Calculated properties

We ran MACE-MPA-0 (machine-learned potential) on HgCd2O3(11-20) [#166] (5.1 Å thick film) and found that its surface energy is 0.58 J/m2.
We ran HSE03 on TiLu2O5(001) [#63] (15.4 Å thick film) (remark: doubtful: it includes the strain energy of another functional's geometry) and found that its surface energy is 1.42 J/m2.
We ran LDA on AlZnBaSi2(100) [#119] (6.7 Å thick film) (remark: doubtful: it includes the strain energy of another functional's geometry) and found that its surface energy is 0.88 J/m2.
When Al2La2Se(11-20) [#166] (8.7 Å thick film) is calculated with HSE06 (remark: doubtful: it includes the strain energy of another functional's geometry), the surface energy is 1.16 J/m2.
When Al5Co6Ge(010) [#65] (6.0 Å thick film) is calculated with PBEsol, the surface energy is 2.21 J/m2.
When the (100) surface of Ti2WB2 [P4/mbm] (12.0 Å film) is calculated with PET-OMat-S (machine-learned potential), the surface energy is 3.27 J/m2.
We ran PET-OMat-S (machine-learned potential) on Ni3Pd2Co3(11-20) [#160] (6.4 Å thick film) and found that its surface energy is 1.91 J/m2.
We ran r²SCAN on the (100) surface of UBC [Cmcm] (9.0 Å film) and found that its surface energy is 2.82 J/m2.
When PtRu(11-20) [#166] (8.1 Å thick film) is calculated with PBEsol, the surface energy is 2.71 J/m2.
When AgAuSr(11-20) [#187] (11.8 Å thick film) is calculated with rMS-RPBEl (remark: doubtful: it includes the strain energy of another functional's geometry), the surface energy is 0.68 J/m2.
We ran r²SCAN on AuYSi(10-10) [#189] (6.0 Å thick film) and found that its surface energy is 1.62 J/m2.
We ran PET-OMat-S (machine-learned potential) on Ni3PtCo2(0001) [#166] (12.4 Å thick film) and found that its surface energy is 1.60 J/m2.
We ran r²SCAN on SnSrS2(100) [#31] (4.1 Å thick film) (remark: doubtful: it includes the strain energy of another functional's geometry) and found that its surface energy is 0.43 J/m2.
When the (010) surface of InAl3P3As [Cm] (6.0 Å film) is calculated with LDA (remark: doubtful: it includes the strain energy of another functional's geometry), the surface energy is 1.02 J/m2.
When the (11-20) surface of CaPtAs [P-6m2] (8.4 Å film) is calculated with r²SCAN, the surface energy is 1.03 J/m2.
When the (110) surface of Sn2OFBr [Cmme] (10.3 Å film) is calculated with r2SCAN+D3(BJ)-ATM, the surface energy is 0.25 J/m2.
When the (100) surface of YScAs [P4/nmm] (6.1 Å film) is calculated with r²SCAN, the surface energy is 1.27 J/m2.
When the (100) surface of IrSn4 [P4/nbm] (9.5 Å film) is calculated with PET-OMAD-S (machine-learned potential), the surface energy is 1.02 J/m2.
When RuMg3(100) [#139] (6.1 Å thick film) is calculated with HISS (remark: doubtful: it includes the strain energy of another functional's geometry), the surface energy is 1.04 J/m2.
We ran PBEsol on Zn6CuZr2(0001) [#164] (11.0 Å thick film) and found that its surface energy is 1.40 J/m2.
When PuOCl(100) [#129] (3.9 Å thick film) is calculated with r²SCAN (remark: doubtful: it includes the strain energy of another functional's geometry), the surface energy is 0.43 J/m2.
We ran MEAM (force field) on NiCo(11-20) [#187] (4.9 Å thick film) and found that its surface energy is 1.99 J/m2.
When AlAg6(11-20) [#148] (11.3 Å thick film) is calculated with EAM (force field), the surface energy is 1.12 J/m2.
When BiIn3Ba(100) [#107] (9.8 Å thick film) is calculated with HISS (remark: doubtful: it includes the strain energy of another functional's geometry), the surface energy is 0.35 J/m2.
When the (110) surface of ZrRuIrAl [F-43m] (4.4 Å film) is calculated with PET-OMat-S+D3(BJ) (machine-learned potential), the surface energy is 2.57 J/m2.
When BiSrCs(100) [#129] (11.4 Å thick film) is calculated with LDA (remark: doubtful: it includes the strain energy of another functional's geometry), the surface energy is 0.37 J/m2.
When Cd2RbCsP2(11-20) [#164] (8.8 Å thick film) is calculated with mBEEF (remark: doubtful: it includes the strain energy of another functional's geometry), the surface energy is 0.36 J/m2.
When the (110) surface of TiMoGe4 [F222] (6.4 Å film) is calculated with PBEsol, the surface energy is 1.42 J/m2.
We ran r²SCAN on the (110) surface of PtZnIn [F-43m] (4.3 Å film) and found that its surface energy is 0.96 J/m2.
We ran r²SCAN on InAuHf(11-20) [#187] (7.0 Å thick film) and found that its surface energy is 1.35 J/m2.
We ran PBEsol on the (110) surface of Nb2VAu [P4/mmm] (9.1 Å film) and found that its surface energy is 2.07 J/m2.
We ran r²SCAN on the (001) surface of BiGaSe3 [P21/m] (20.0 Å film) and found that its surface energy is 0.34 J/m2.